RPBE//rev-vdW-DF2 run on surface reaction HCOOH(ads) + Br(ads) → HCOO(ads) + HBr(ads) on Mo(110) bearing 5.3 preadsorbed Br per nm², A = 1.12 nm² (remark: not checked against measurements; the layer rearranges into a higher form than its reference, and a lower one may exist) finished: Δ_rE for separately adsorbed species = 0.68 eV
optB88-vdW//r²SCAN+rVV10 run on NH₂/NH-terminated amorphous Si₃N₄ (4.3 NH₂/nm², 4.3 NH/nm²), reaction N-H* + Ru(tmm)(CO)3 → N-Ru(CO)3(tmm·H)* (Ru(tmm)(CO)3 = tricarbonyl(trimethylenemethane)ruthenium) at a full inhibitor layer of methanesulfonic acid (bound by MeSO3H + NH2* → CH3SO3* + NH3; 3.4 per nm²), supercell area of 1.16 nm² (remark: not checked against measurements; its edge-sharing tetrahedra may be unusually reactive; one patch of a glass that a learned potential made; the slab has a lower form) finished: reaction energy to the adsorbed products, relative to the separated reactants = 0.71 eV
r²SCAN+rVV10 run on bare Ru(0001), reaction W(CO)5* → W(CO)4* + CO* (further dissociation; following W(CO)6 → W(CO)5* + CO*; the grafted W is bonded to four Ru of the surface), 1.01 nm² cell (remark: not checked against measurements; the initial surface has a lower form) finished: reaction energy (ΔE_rxn) = -0.33 eV
r²SCAN+rVV10//rev-vdW-DF2 run on the reaction CH2CHCH* → CHCHCH* + H* on Co/Si-terminated CoSi2(110) (remark: not checked against measurements) finished: Δ_rE for separately adsorbed species = -0.55 eV